Computed values

## V_Al defect in the interface region of Al2O3 on Al0.25Ga0.75N(0001), 4.1 Å into the Al0.25Ga0.75N from interface 2, the N face, (000-1), of Al0.25Ga0.75N against Al2O3, at a site bonded to 4 N, Fermi level at the VBM of Al0.25Ga0.75N, against fcc Al
r2SCAN results
remark: one site in one model; not checked against measurements
E^f (q = 0): 9.34 eV
E^f (q = -1): 10.38 eV
E^f (q = -2): 11.89 eV
E^f (q = -3): 13.83 eV

## CH2CH2CH2CH2CH2CH2CH2CH ring adsorbed on Ir(100)
r2SCAN+rVV10//rev-vdW-DF2 results
remark: the same calculation in rev-vdW-DF2 missed its lab check
E_f (vs. CH4(g), H2(g)): 5.43 eV

## surface-bound CH3CH2CH2CH2 on (210)-oriented HfSi (silicon termination, axial lengths b < c < a)
r2SCAN+rVV10//rev-vdW-DF2 results
remark: the same calculation in rev-vdW-DF2 missed its lab check
E_f (vs. CH4(g), H2(g)): 2.40 eV

## interstitial H near the interface of Al2O3 on cation-terminated In0.5Ga0.5As(001), 4.3 Å into the In0.5Ga0.5As from interface 1, the upper cation-terminated (001) face of In0.5Ga0.5As against Al2O3, bonded to 1 As at charge +1, bonded to 1 Ga at charge -1, Fermi level at the VBM of In0.5Ga0.5As, against H2 molecules
r2SCAN results
remark: one site in one model; not checked against measurements
E^f (q = 0): 1.63 eV
E^f (q = -1): 1.83 eV

## a-In2O3:O_i, at a site where it rests at charge 0 as a peroxide ion, with O bonded to In at 2.17 Å, In at 2.46 Å, In at 2.46 Å, and O bonded to In at 2.12 Å, In at 2.22 Å, Fermi level at the conduction band minimum, against ½O2
HSE06 (relaxed in HSE06) results
remark: a learned potential made the glass; not checked against measurements, and a related check on crystals missed; one site in one model; may include the glass's own relaxation
defect formation energy E^f[X^q] for q = -1: 0.41 eV
defect formation energy E^f[X^q] for q = -2: -0.60 eV

## Zr(CH3O)(MeCp)2 adsorbed on Al-terminated D023-ZrAl3(110)
rev-vdW-DF2 results
remark: this method missed its lab check; some starts fell apart, so it may be short-lived
E_form using solid Zr and CH4, H2O and H2 gases as references: 8.87 eV

## Hf(NH2)Cp2 adsorbed on Hf/N-terminated HfN(100)
RPBE//rev-vdW-DF2 results
remark: the same calculation in rev-vdW-DF2 missed its lab check
E_form using solid Hf and CH4, NH3 and H2 gases as references: 11.11 eV

## interstitial hydrogen near the interface between amorphous HfO2 and monolayer WS2, 4.3 Å into the amorphous HfO2 from interface 1, bonded to 1 Hf + 1 O at charge +1, bonded to 2 Hf at charge -1, Fermi level at the VBM of monolayer WS2, against H2 molecules
HSE06+D3(BJ) results
remark: one site in one model; not checked against measurements
E^f (q = +1): -1.81 eV
E^f (q = 0): 2.56 eV

## Cu(CF3C(O)CC(CF3)O)(hfac) adsorbed on Al/Cu-terminated θ-CuAl2(101), hfac: hexafluoroacetylacetonate
RPBE//rev-vdW-DF2 results
remark: the same calculation in rev-vdW-DF2 missed its lab check; the surface itself rearranges
formation energy w.r.t. Cu(s) + H2O(g) + CH4(g) + HF(g) + H2(g): 22.73 eV

## Cl_O in amorphous Ga-Zn oxide (Ga:Zn = 1:1), at an O site originally bonded to Ga at 1.86 Å, Ga at 1.87 Å, Zn at 1.93 Å, Fermi level at the conduction band minimum, against ½Cl2 and ½O2
HISS results
remark: a learned potential made the glass; not checked against measurements; one site in one model; the ion has left its site, so it's more like an interstitial near a neutral vacancy
defect formation energy E^f[X^q] for q = -1: 2.37 eV

## adsorbed CHCCH on Al/Ru-terminated RuAl(110)
RPBE//rev-vdW-DF2 results
remark: the same calculation in rev-vdW-DF2 missed its lab check
E_f (vs. CH4(g), H2(g)): 4.59 eV

## CH2OH* on Rh(111) bearing 2.5 pre-adsorbed N,N′-dimethylacetamidinate (Me-amd) ligands per nm², 1.57 nm² cell, Me-amd: N,N'-dimethylacetamidinate
RPBE//rev-vdW-DF2 results
remark: the same calculation in rev-vdW-DF2 missed its lab check on clean surfaces
formation energy relative to CH4(g), H2O(g) and H2(g): 2.09 eV

## OH on Br-precovered Mo(321) (7.2 Br/nm²), 1.11 nm² cell
rev-vdW-DF2 results
remark: this method missed its lab check on clean surfaces
E_f (vs. H2O(g), H2(g)): -1.19 eV
change in adsorbate binding energy from the clean surface (positive = weakened, negative = strengthened): 0.62 eV

## H interstitial in 3:1:2 (In:Sn:Zn) amorphous In-Sn-Zn oxide, mean over 3 sites with 1 In + 1 Sn around the site, Fermi level at the conduction band minimum, against ½H2
HSE06 results
remark: a learned potential made the glass; not checked against measurements
E_f (q = -1, hydride only at q = -1): 1.36 eV

## CH2OH* on CO-precovered Ru(10-15), 8.9 CO nm⁻², 1.35 nm² cell
r2SCAN+rVV10//rev-vdW-DF2 results
remark: the same calculation in rev-vdW-DF2 missed its lab check on clean surfaces; the search may have missed a lower arrangement of the layer
formation energy relative to CH4(g), H2O(g) and H2(g): 0.60 eV
change in adsorbate binding energy from the clean surface (positive = weakened, negative = strengthened): 0.29 eV

## SiHCl2 adsorbed on a silicon-terminated C54 TiSi2(111) surface already carrying 10.3 CH3 per square nanometer, 1.36 nm² cell
r2SCAN+rVV10//rev-vdW-DF2 results
remark: the same calculation in rev-vdW-DF2 missed its lab check on clean surfaces; the surface itself rearranges; includes a transfer of charge that depends on the cell, and is probably overstated; the layer has a lower arrangement that the search missed; may include a further rebuilding of the surface
formation energy relative to HCl(g), SiH4(g) and H2(g): -0.60 eV

## interstitial Cl in amorphous In-Zn oxide (In:Zn = 2:1), mean over sites, Fermi level at the conduction band minimum, against ½Cl2
HSE06 results
remark: a learned potential made the glass; not checked against measurements
defect formation energy E^f[X^q] for q = -1: -0.47 eV

## near-interface interstitial H atom in the HfO2-on-GaAs(110) stack, 6.2 Å into the GaAs from interface 2, the lower (110) face of GaAs against HfO2, bonded to 1 As + 1 Ga at charge +1, bonded to 1 Ga at charge -1, Fermi level at the VBM of GaAs, against H2 molecules
r2SCAN results
remark: one site in one model; its depth differs with its charge; not checked against measurements
E^f (q = +1): 0.96 eV

## SiH2CH3 surface species on NiSi(010) with Ni and Si in the outermost layer (axis lengths b < a < c)
rev-vdW-DF2 results
remark: this method missed its lab check; a bond is so stretched that an adsorbate may be little more than its pieces; some starts fell apart, so it may be short-lived
formation energy relative to CH4(g), SiH4(g) and H2(g): -0.91 eV

## Ir(CO) adsorbed on the mixed aluminum/iridium-terminated (110) face of IrAl already covered with 6.8 Al(CH3) species per square nanometer, 1.02 nm² cell
rev-vdW-DF2 results
remark: this method missed its lab check on clean surfaces
E_form using solid Ir and CH4, H2O and H2 gases as references: -0.25 eV
change in adsorbate binding energy from the clean surface (positive = weakened, negative = strengthened): -2.35 eV

## CH2NCH adsorbed on the Pt(111) surface
optB88-vdW//rev-vdW-DF2 results
remark: the same calculation in rev-vdW-DF2 missed its lab check
formation energy relative to CH4(g), NH3(g) and H2(g): 2.37 eV

## interstitial oxygen near the interface between amorphous HfO2 and monolayer MoS2, 0.4 Å into the monolayer MoS2 from interface 1, bonded to 3 Hf at charge +1, bonded to 3 Hf at charge -2, Fermi level at the VBM of monolayer MoS2, against O2 molecules
r2SCAN+rVV10 results
remark: one site in one model; the defect moves or rebonds away from this site; its depth differs with its charge; not checked against measurements
E^f (q = +1): 0.13 eV

## F interstitial in 1:1:4 (In:Ga:Zn) amorphous In-Ga-Zn oxide, at a site where it rests at charge -1 as a fluoride ion, with F bonded to Zn at 2.10 Å, Zn at 2.19 Å, Zn at 2.24 Å, In at 2.49 Å, Fermi level at the conduction band minimum, against ½F2
HISS results
remark: a learned potential made the glass; not checked against measurements; one site in one model; may include the glass's own relaxation; includes a lasting rearrangement of the glass
defect formation energy E^f[X^q] for q = -1: -4.04 eV

## cyclo[C(CH2)CCHCHCH] adsorbed on Si-terminated PtSi(011) (axes b < a < c) precovered with 15.8 Si per nm², 1.58 nm² cell
optB88-vdW//rev-vdW-DF2 results
remark: the same calculation in rev-vdW-DF2 missed its lab check on clean surfaces; the surface itself rearranges; the search may have missed a lower arrangement of the layer
E_f (vs. CH4(g), H2(g)): 5.61 eV
change in adsorbate binding energy from the clean surface (positive = weakened, negative = strengthened): -0.45 eV